DFT results

| Formula | Symmetry | System | Theory | Calculated widest gap near the Fermi level [eV] | Calculated gap between filled and empty levels [eV] |
|---|---|---|---|---|---|
| La<sub>5</sub>YO<sub>9</sub> | P3m1, no. 156 | - | PBE | 3.797 | 3.797 |
| B4 MgS | - | S-site As (As<sub>S</sub>), 6.25% As | PBEsol | 2.136 | 0.356 |